Calculated properties

Crystal  Case  Method  Remark  Result
gaseous InMeBr2⁻  doublet, anion of: dibromo(methyl)indium  ωB97X-D3(BJ)  -  Hirshfeld atomic charge of In 0.17 e; Hirshfeld charge of the methyl ligand -0.28 e; Hirshfeld charge per Br atom -0.44 e; Hirshfeld spin density on In 0.67; Hirshfeld spin population ρs(CH₃) 0.16; Hirshfeld spin population per Br atom 0.08
gaseous InMe(OiPr)  name: isopropoxo(methyl)indium  ωB97X-D3(BJ)  -  Hirshfeld atomic charge of In 0.43 e; Hirshfeld charge of the methyl ligand -0.13 e; Hirshfeld partial charge of the isopropoxo ligand -0.30 e; Hirshfeld spin density on In 0.63; Hirshfeld spin population ρs(CH₃) 0.23; Hirshfeld spin on the isopropoxo ligand 0.14
gaseous InMe(tBu)⁻  singlet, anion of: (tert-butyl)(methyl)indium  ωB97X-D3(BJ)  -  Hirshfeld atomic charge of In -0.11 e; Hirshfeld charge of the methyl ligand -0.40 e; Hirshfeld charge q(tBu) -0.49 e
gaseous InH2(NEt2)  name: (diethylamido)dihydridoindium  ωB97X-D3(BJ)  -  Hirshfeld atomic charge of In 0.48 e; minimum q_Hirshfeld among terminal H ligands of the central In atom -0.15 e; highest Hirshfeld charge on a terminal H atom bonded to the central In -0.14 e; Hirshfeld partial charge on the diethylamino group -0.19 e
gaseous InBr3(OMe2)⁻  doublet, in loosely held pieces, anion of: tribromo(dimethyl ether)indium  ωB97X-D3(BJ)  -  Hirshfeld atomic charge of In 0.21 e; minimum Hirshfeld charge on a single Br atom -0.39 e; max. Hirshfeld charge on one Br atom -0.37 e; Hirshfeld spin density on In 0.62; Hirshfeld spin population per Br atom 0.12
gaseous InMe2(SiCl3)⁻  doublet, anion of: dimethyl(trichlorosilyl)indium  ωB97X-D3(BJ)  -  Hirshfeld atomic charge of In 0.12 e; q_Hirshfeld per Me ligand -0.30 e; Hirshfeld charge on the trichlorosilyl ligand -0.51 e; Hirshfeld spin density on In 0.69; Hirshfeld spin population of each methyl group bound to the central atom 0.09; Hirshfeld spin population on the trichlorosilyl ligand 0.14
gaseous InCl3(NMe3)⁻  doublet, anion of: trichloro(trimethylamine)indium  ωB97X-D3(BJ)  -  Hirshfeld atomic charge of In 0.30 e; Hirshfeld charge per Cl atom -0.43 e; Hirshfeld charge on the trimethylamine ligand -0.02 e; Hirshfeld spin density on In 0.57; Hirshfeld spin population per Cl atom 0.14; Hirshfeld spin population on the trimethylamine ligand 0.01
gaseous InMe2(dmp)⁻  doublet, rearranged, anion of: (3-dimethylaminopropyl)dimethylindium (DADI)  ωB97X-D3(BJ)  the ion is at best metastable  Hirshfeld atomic charge of In 0.10 e; Hirshfeld spin density on In 0.74
gaseous InH2Et  name: ethyldihydridoindium  ωB97X-D3(BJ)  -  Hirshfeld atomic charge of In 0.49 e; Hirshfeld charge on each terminal H atom bonded to the central In -0.16 e; Hirshfeld charge of the ethyl ligand -0.18 e
gaseous InMe2(SH)⁻  doublet, anion of: dimethyl(sulfanyl)indium  ωB97X-D3(BJ)  -  Hirshfeld atomic charge of In 0.11 e; q_Hirshfeld per Me ligand -0.34 e; sum of Hirshfeld atomic charges over the SH fragment -0.43 e; Hirshfeld spin density on In 0.71; Hirshfeld spin population of each methyl group bound to the central atom 0.11; Hirshfeld spin population on the sulfanyl ligand 0.08
gaseous InClBr⁺  singlet, cation of: bromochloroindium  ωB97X-D3(BJ)  -  Hirshfeld atomic charge of In 0.96 e; Hirshfeld atomic charge of Cl -0.03 e; Hirshfeld atomic charge of Br 0.07 e
gaseous InHMe2⁺  doublet, cation of: hydridodimethylindium  ωB97X-D3(BJ)  -  Hirshfeld atomic charge of In 0.82 e; Hirshfeld atomic charge of the terminal H on the In centre -0.05 e; least positive Hirshfeld charge on one methyl ligand 0.00 e; most positive methyl ligand charge (Hirshfeld) 0.22 e; Hirshfeld spin density on In 0.15; unpaired spin population on the terminal H of the central In from Hirshfeld analysis 0.02